1. TiSiO4 [Cmmm, No. 65], +1% strain applied along the [001] axis: GGA-PBEsol calculated smallest valence-to-conduction band gap at the same k-point 1.071 eV
2. Cs2PbSnBr6 [P4/mmm, No. 123], (110) biaxial strain, ε = +2.4%: PBE+D3 calculated smallest valence-to-conduction band gap at the same k-point 1.210 eV
3. Ba2SnTiO6 [P4mm, No. 99]: HSE calculated smallest valence-to-conduction band gap at the same k-point 4.278 eV
4. Rb2Ag2SiGeO6 [C2]: HSE calculated smallest valence-to-conduction band gap at the same k-point 2.940 eV